Computed values

Ta3Mo (space group Fm-3m) by r2SCAN => root-mean-square Fermi velocity 6.80 10⁵ m/s, plasma frequency along a 8.36 eV, plasma frequency along b 8.36 eV, plasma frequency along c 8.36 eV
ZrTi2 (space group No. 191) by r2SCAN => root-mean-square Fermi velocity 2.51 10⁵ m/s
Hf3AlN (space group No. 63) by r2SCAN => root-mean-square Fermi velocity 4.62 10⁵ m/s, plasma frequency along a 5.62 eV, plasma frequency along b 1.84 eV, plasma frequency along c 3.39 eV
rutile TaO2 (space group P42/mnm) by r2SCAN => root-mean-square Fermi velocity 5.50 10⁵ m/s, plasma frequency along a 2.98 eV, plasma frequency along b 2.98 eV, plasma frequency along c 7.62 eV
Sb4AsTe7 (space group No. 164) by r2SCAN => root-mean-square Fermi velocity 4.40 10⁵ m/s, plasma frequency along a 2.78 eV, plasma frequency along b 2.78 eV, plasma frequency along c 1.87 eV, mean plasma frequency within the layers in r2SCAN 2.78 eV
CrB-type vanadium monoboride (space group No. 63) by r2SCAN => root-mean-square Fermi velocity 4.52 10⁵ m/s, plasma frequency along a 3.51 eV, plasma frequency along b 4.44 eV, plasma frequency along c 4.38 eV
V3S (space group No. 133) by r2SCAN => root-mean-square Fermi velocity 1.66 10⁵ m/s, plasma frequency along a 1.80 eV, plasma frequency along b 1.80 eV, plasma frequency along c 1.99 eV
ThRe2Al10 (space group No. 63) by r2SCAN => root-mean-square Fermi velocity 2.50 10⁵ m/s, plasma frequency along a 2.11 eV, plasma frequency along b 2.09 eV, plasma frequency along c 2.50 eV
CaAgSn (space group No. 62) by r2SCAN => root-mean-square Fermi velocity 5.51 10⁵ m/s
Hf2O (space group Pnnm) by r2SCAN => root-mean-square Fermi velocity 4.94 10⁵ m/s, plasma frequency along a 3.69 eV, plasma frequency along b 3.21 eV, plasma frequency along c 2.47 eV
TiMoRe2 (space group No. 225) by r2SCAN => root-mean-square Fermi velocity 5.55 10⁵ m/s, plasma frequency along a 3.95 eV, plasma frequency along b 3.95 eV, plasma frequency along c 3.95 eV
MgAg3Al (space group No. 14) by r2SCAN => root-mean-square Fermi velocity 8.84 10⁵ m/s, plasma frequency along a 5.59 eV, plasma frequency along b 5.95 eV, plasma frequency along c 5.73 eV